Computed values

We ran HISS on CoPd5Cu6Sn4 (Fmmm) (remark: doubtful: it includes the strain energy of another functional's geometry) and found that its energy of mixing from Co3Cu3Sn2 and Pd3Cu3Sn2 in the Pmmm structure is -22.87 meV/atom.